First-principles data

Experiment gives SrZnGeS4 (orthorhombic, Fdd2) a density of 3.612 g/cm³ (X-ray density). PBEsol gives SrZnGeS4 in No. 82 a density of 3.63 g/cm³. When BP (F-43m) is measured, the band gap is 2.1 eV (zincblende, 300 K). DD-RSH-CAM predicts that zinc-blende BP has a calculated electronic band gap of 1.9 eV.